Calculated properties

GGA-PBE gives BaCu2PBr (I4mm) (+3% equibiaxial strain in (001), other strain components zero) an E_strained − E_unstrained of 11.36 meV/atom and a direction-averaged in-plane stress σip (positive for tension) of 2.493 GPa.
PBE+D3(BJ) predicts that zinc-blende CdTe (F-43m) (-2.4% biaxial strain in the (001) plane) has an E_strained − E_unstrained of 5.033 meV/atom and a direction-averaged in-plane stress σip (positive for tension) of -0.982 GPa.
MACE-MPA-0 (machine-learned potential) predicts that TiCoNi2Al2 intermetallic (P3m1) (+3% equibiaxial strain in (0001), other strain components zero) has an E_strained − E_unstrained of 26.00 meV/atom and a direction-averaged in-plane stress σip (positive for tension) of 10.36 GPa.
PET-OMat-S (machine-learned potential) gives HgZnSSe (R3m) (biaxial ε∥ = +3%, (0001) plane) an E_strained − E_unstrained of 13.03 meV/atom and a direction-averaged in-plane stress σip (positive for tension) of 2.641 GPa.
GGA-PBEsol predicts that ordered Hf0.25Ti0.75Si (Pmmm) (biaxial ε∥ = +1%, (010) plane) (remark: doubtful) has an E_strained − E_unstrained of 2.051 meV/atom.
MACE-MPA-0 (machine-learned potential) predicts that ordered Hf0.5Ti0.5N (P-6m2) (+2.25% [11-20]/[1-100] shear strain) has an E_strained − E_unstrained of 2.904 meV/atom and a shear stress component of 3.893 GPa.
PET-OMat-S (machine-learned potential) predicts that ordered Ta0.5Nb0.5Mo (Pmmm) (+4.5% [010]/[001] shear strain) has an E_strained − E_unstrained of 9.126 meV/atom and a shear stress component of 3.933 GPa.
DFT-LDA gives ordered Mg0.5Zn0.5O (R-3m) (biaxial ε∥ = -0.5%, (0001) plane) an E_strained − E_unstrained of 0.636 meV/atom and a direction-averaged in-plane stress σip (positive for tension) of -1.968 GPa.
r2SCAN+D3(BJ) gives the tantalum vanadium oxide TaVO5 (Pmn2_1) (biaxial ε∥ = +0.8%, (010) plane) an E_strained − E_unstrained of 1.877 meV/atom and a direction-averaged in-plane stress σip (positive for tension) of 2.854 GPa.
GGA-PBE gives Ag3Cu3Sn2 intermetallic (Amm2) (+2% equibiaxial strain in (010), other strain components zero) (remark: doubtful) an E_strained − E_unstrained of 7.065 meV/atom.
GGA-PBE gives AuZn2Sn2 (Ccc2) (-0.75% uniaxial strain along [010]) (remark: doubtful) an E_strained − E_unstrained of 0.206 meV/atom.
PET-MAD-S 1.6 (machine-learned potential) gives Cr3Co3Ir2 (P-6m2) (-0.8% biaxial strain in the (0001) plane) an E_strained − E_unstrained of 1.941 meV/atom and a direction-averaged in-plane stress σip (positive for tension) of -3.498 GPa.
GGA-PBE predicts that a sheet of lead monoxide (PbO) (uniaxial strain εyy = -1.5%, y in-plane and ⊥ shortest lattice vector) has an E_strained − E_unstrained of -0.039 meV/atom and an in-plane uniaxial stress (+ tensile, − compressive) of 0.014 N/m.
PET-MAD-S 1.6 (machine-learned potential) predicts that TaNbC2 (R-3m) (-3% biaxial strain in the (0001) plane) has an E_strained − E_unstrained of 23.29 meV/atom and a direction-averaged in-plane stress σip (positive for tension) of -12.14 GPa.
GGA-PBEsol predicts that beta-Y2Si2O7 (C2/m) (+3% biaxial strain in the (001) plane, other dimensions held) has an E_strained − E_unstrained of 22.96 meV/atom and a direction-averaged in-plane stress σip (positive for tension) of 9.069 GPa.
PET-OMat-S (machine-learned potential) gives the iron cobalt silicide FeCoSi4 (R-3m) (uniaxial strain ε = +1.2% along [1-100]) an E_strained − E_unstrained of 0.808 meV/atom and a uniaxial tensile stress (negative in compression) of 1.558 GPa.
PET-OMat-S (machine-learned potential) predicts that the zirconium aluminum carbide Zr3Al3C5 (P6_3/mmc) (uniaxial strain ε = -0.5% along [1-100]) has an E_strained − E_unstrained of 0.328 meV/atom and a uniaxial tensile stress (negative in compression) of -1.724 GPa.
DFT-LDA gives a sheet of Sn4S5Se3 (+1% uniaxial strain in its plane, at right angles to a shortest lattice vector, other dimensions held) an E_strained − E_unstrained of 0.710 meV/atom and an in-plane uniaxial stress (+ tensile, − compressive) of 0.719 N/m.
PET-MAD-S 1.6 (machine-learned potential) gives ordered HgS0.2Se0.8 (R3m) (uniaxial strain ε = +1% along [0001]) an E_strained − E_unstrained of 0.470 meV/atom and a uniaxial tensile stress (negative in compression) of 0.508 GPa.
r²SCAN predicts that a sheet of Zr2TaNbS4Se4 (+1.5% biaxial strain in its plane) has an E_strained − E_unstrained of 4.860 meV/atom and a mean normal membrane stress (tension positive) of 1.401 N/m.
PET-OMAD-S (machine-learned potential) gives SiGe7 (Cm) (+2% biaxial strain in the (010) plane, other dimensions held) an E_strained − E_unstrained of 8.628 meV/atom and a direction-averaged in-plane stress σip (positive for tension) of 2.924 GPa.
PET-OMat-S (machine-learned potential) predicts that the vanadium tantalum niobium sulfide VTa2NbS8 (Pmmm) (biaxial ε∥ = -1%, (001) plane) has an E_strained − E_unstrained of 3.316 meV/atom and a direction-averaged in-plane stress σip (positive for tension) of -2.715 GPa.
SevenNet-0 (machine-learned potential) gives the barium iron oxide BaFeO3 (P6_3/mmc) (+4.5% [1-100]/[11-20] shear strain) an E_strained − E_unstrained of 3.051 meV/atom and a shear stress component of 1.496 GPa.
PET-OMAD-S (machine-learned potential) predicts that Au4Ag intermetallic (C2/m) (+1.5% strain along [010], no Poisson relaxation) has an E_strained − E_unstrained of 2.182 meV/atom and a uniaxial tensile stress (negative in compression) of 2.692 GPa.